First-principles data

Calculations on the acid ionization of [Hf(C3H2O4)(OH)2(H2O)3] to [Hf(C3H2O4)(OH)3(H2O)]⁻ and H⁺ with loss of H2O in aqueous solution (ligand, in any protonation state: malonate) with PBE0-D3(BJ)/SMD//B3LYP-D4 with no outer waters and a literature proton hydration energy (remark: the same calculation in ωB97M-V/SMD missed its lab check; the method's mean absolute error on like measurements is 4.1 log units) yield a pKa at 25 °C of 2.1.
With CCSD(T)//PBE0-D3(BJ), we obtain for the gas-phase reaction CCl2 → CCl + Cl a bond dissociation enthalpy at 298 K of 316.7 kJ/mol.
With r²SCAN+rVV10, we obtain for one Cr atom on free-standing graphene with a divacancy whose 4 rim atoms each carry one H (where it lands) (remark: this method missed its lab check) a distance from the sheet's mid-plane of 2.36 Å.
With r²SCAN, we obtain for (Mg, Hf)-codoped w-AlN with Mg on 16.7% and Hf on 16.7% of cation sites (cell and ions relaxed to zero stress, one Al32Mg8Hf8N48 SQS cell, single ferroelectric domain) (remark: not checked against measurements) an elastic constant C11 of 312 GPa, an elastic constant C12 of 137 GPa, an elastic constant C13 of 119 GPa, an elastic constant C33 of 234 GPa and an elastic constant C44 of 101 GPa.
Calculations on the gas-phase reaction Sn(NHMe)4 → SnH(NHMe)3 + HN=CH2 with ωB97M-V//PBE0-D3(BJ) (remark: not checked against measurements) yield an activation enthalpy at 298 K (one step) of 232.4 kJ/mol, a Gibbs energy of activation at 298 K and 1 bar (one step) of 235 kJ/mol, a Gibbs energy of activation at 500 K and 1 bar (one step) of 235 kJ/mol and a Gibbs energy of activation at 700 K and 1 bar (one step) of 235 kJ/mol.
Calculations on a surface O atom (bonded to 3 Ru, and to Zr of the adsorbate; 0.2 Å above the adsorbate-free surface's top heavy atom) beside intact adsorbed ZrCl4 on Ru(0001), with a quarter layer of O in hcp hollows (2×2) (coverage 0.99 per nm²) with r²SCAN on r²SCAN+rVV10 geometries yield a Bader charge of O (ground state) of -1.07 e and a Bader charge of O (with the core hole, counting its charge) of -0.74 e.
Calculations on an O atom (bonded to 2 In, 1 Ga and 1 Zn; 3.16 Å from the defect) (the higher in coupling of 2 such) at an O vacancy holding one H (charge -1; as H on metal; the missing O was bonded to 1 Ga and 3 Zn; nearest metals Zn at 1.8 Å, Zn at 1.9 Å, Zn at 2.0 Å, Ga at 3.0 Å and In at 3.3 Å) in amorphous InGaZnO4 with LAK on r²SCAN geometries (remark: such values missed their lab check; a learned potential made the glass; it may ionize in a larger cell; metals trap two of the electrons, and in HSE06 such forms are almost never as stable as charge +1) yield a quadrupole coupling C_Q of ¹⁷O of 2.52 MHz.
With HSE06 ΔSCF on r²SCAN+rVV10 geometries, we obtain for an S atom (bonded to H and C, and to Al of the surface) of intact adsorbed EtSH on bare alpha-Al2O3 (0001) (θ = 0.73 nm⁻²) (remark: its lab check passed, but had no case like this) a core-level S 2p3/2 binding energy (from the vacuum level of the adsorbate-free surface, calibrated to one measured line) of 169.93 eV.